First-principles data

At the HSE12s level, V<sub>6</sub>Cr<sub>4</sub>MoIn [Immm, no. 71] (remark: doubtful: it includes the strain energy of another functional's geometry) shows an energy of mixing from V6Cr5In and V6Mo5In in the Immm structure of 23.15 meV/atom.